| compound | case | method | remark | result |
|---|---|---|---|---|
| gaseous RuCl(CO) | name: carbonylchlororuthenium | PBE0-D3(BJ)//ωB97X-D3(BJ) | not checked against measurements | negative-ion vertical detachment energy 2.66 eV |
| amorphous SiO2 with 4.1 OH per nm² | reaction O-H* + MoO2Br2 → O-MoO2Br* + HBr at a full inhibitor layer of bis(dimethylamino)dimethylsilane (bound by SiMe2(NMe2)2 + H* → SiC4H12N* + C2H7N; 2.1 per nm²), 1.45 nm² cell | r²SCAN+rVV10 | not checked against measurements; an unconfirmed saddle; one patch of a glass that a learned potential made; the slab has a lower form | TS energy relative to separated reactants -0.06 eV; activation energy E<sub>a</sub> referenced to the adsorbed state 0.79 eV; ΔE<sub>TS</sub>, inhibited minus uninhibited surface, each at its best site -0.02 eV |
| chlorine transfer from adsorbed Ta(NH<sub>3</sub>)Cl<sub>3</sub> to the N-terminated ε-TaN(10-11) surface to form adsorbed Ta(NH<sub>3</sub>)Cl<sub>2</sub> | - | r²SCAN+rVV10//rev-vdW-DF2 | the same calculation in rev-vdW-DF2 missed its lab check | E<sub>a</sub> from the adsorbed reactant 0.24 eV |
| GaMe3 adsorbed on Si0.5Ge0.5(100)-(2×1), with one H on each dimer atom | coverage 0.82 per nm², intact | r²SCAN+rVV10 | one random arrangement of the alloy; at best metastable, as a reacted form is lower in r2SCAN+rVV10 | net atoms-in-molecules (Bader) charge on the adsorbate -0.06 e; VL shift upon adsorption 0.16 eV |
| gaseous PH2(SiMe3) | name: (trimethylsilyl)phosphine | CCSD(T)//ωB97X-D3(BJ) | not checked against measurements | vertical ionization energy 9.19 eV; adiabatic IE 8.34 eV |
| low-density a-InGaZnO<sub>4</sub> model with ρ = 5.53 g·cm⁻³ | O atom (bonded to 2 In, 1 Ga and 1 Zn; to 1 In, 1 Ga and 1 Zn without the defect; 2.64 Å from the defect) at an O vacancy holding one H (charge +1; as H on metal; the missing O was bonded to 2 In and 1 Ga; nearest metals Ga at 2.0 Å, In at 2.1 Å, In at 2.7 Å, Ga at 3.0 Å and Zn at 3.3 Å) | LAK on r²SCAN geometries | such values missed their lab check; a learned potential made the glass | ¹⁷O quadrupole coupling C_Q (eQV_zz/h) -2.46 MHz |
| wurtzite AlN with 8.33% Ca and 8.33% Ti on the cation sublattice | (0001) film at +3% biaxial strain, one quasi-random Al40Ca4Ti4N48 cell | DFT (r2SCAN) | the same calculation in r2SCAN+rVV10 missed its lab check | electromechanical coupling coefficient k_t² 19.2 % |
| gaseous AlCl(OH)2⁻ | doublet, anion of: chlorodihydroxoaluminium | ωB97X-D3(BJ) | - | charge on the Al atom from Hirshfeld population analysis (HPA) 0.14 e; charge on the Cl atom from Hirshfeld population analysis (HPA) -0.41 e; net Hirshfeld charge per coordinated OH group -0.37 e; Hirshfeld spin population on the Al atom 0.80; Hirshfeld spin population on the Cl atom 0.08; Hirshfeld spin population ρ<sub>s</sub> of each hydroxo group 0.06 |